First-principles data

Task: estimate the r²SCAN + one-dimensional multiphonon theory with HSE06 coupling result for a pair made of an O-on-N substitution and a Ga vacancy (ON–VGa) in GaN (total magnetization (μB): 1 for q = -1, 0 for q = -2) (remark: other routes probably dominate; such values missed their lab check badly, and real capture can be far faster).
Answer: electron capture cross section by direct multiphonon emission at 300 K for the defect in charge state -1 9.2e-21 cm²

Task: estimate the HISS + one-dimensional multiphonon theory with HSE06 coupling result for a pair made of a Sn-on-Hf substitution and a Ta-on-Hf substitution (SnHf–TaHf) in baddeleyite-type HfO$_{2}$ (total magnetization (μB): 1 for q = 0, 0 for q = -1) (remark: one charge is never the lowest (negative U); such values missed their lab check badly, and real capture can be far faster).
Answer: electron capture cross section by direct multiphonon emission at 300 K for the defect in charge state 0 1.7e-15 cm²

Q: What does DD-r²SCAN + one-dimensional multiphonon theory with HSE06 coupling give for an Al-on-C substitution (AlC) in 4H-SiC [#186] (cubic-like C lattice site (k), N↑ − N↓ = 1 at charge +2 and 2 at charge +1 (moments in μB), local-minimum but not lowest-energy structure at charge +1) (remark: the same atoms are lower as another defect; the spin is unsure; other routes probably dominate; such values missed their lab check badly, and real capture can be far faster)?
A: The electron capture cross section by direct multiphonon emission at 300 K for the defect in charge state +2 is 6.2e-21 cm².

Q: What does DD-r²SCAN + one-dimensional multiphonon theory with HSE06 coupling give for a pair made of a Mg-on-Zn substitution and a N-on-O substitution (MgZn–NO) in InGaZnO$_{4}$ [#10] (cation-ordered structure, O site coordinated by 2 Ga + 2 Zn, average distance 1.99 Å, total magnetic moment 2 μB for q = +3 and 1 μB for q = +2, metastable configuration for q = +3) (remark: one charge is never the lowest (negative U); the pair isn't bound at some charges; other routes probably dominate; depends on where the coupling is taken; such values missed their lab check badly, and real capture can be far faster)?
A: The electron capture cross section by direct multiphonon emission at 300 K for the defect in charge state +3 is 4.7e-16 cm².

Q: What does HSE06 + one-dimensional multiphonon theory give for C in an interstitial position (C$_{i}$) in Si (total magnetization (μB): 1 for q = +1, 0 for q = 0) (remark: other routes probably dominate; such values missed their lab check badly, and real capture can be far faster)?
A: The electron capture cross section by direct multiphonon emission at 300 K for the defect in charge state +1 is 2.1e-23 cm², the electron capture cross section by direct multiphonon emission at 450 K for the defect in charge state +1 is 5.8e-22 cm², the electron trapping coefficient at 300 K via direct multiphonon emission, trap charge state +1 prior to capture is 4.3e-16 cm³/s, the thermal activation energy of σ$_{n}$ near 300 K, electron capture at q = +1 is 0.19 eV, the hole capture cross-section σ$_{p}$ at 300 K via direct multiphonon emission, defect charge q = 0 before capture is 6.6e-16 cm² and the hole capture cross-section σ$_{p}$ at 150 K via direct multiphonon emission, defect charge q = 0 before capture is 4.2e-16 cm².